* In2BiSe (I41/amd): r2SCAN+rVV10 net magnetic moment 0.0 μB/atom
* CdBe2Se3 (Cc): r²SCAN volume 20 Å³/atom
* Hg2CdZnS4 (I-42m): r²SCAN electronic permittivity by r2SCAN 7.19
* MgNiSnO4(101) slab (Imma): r²SCAN surface energy 1.5 J/m2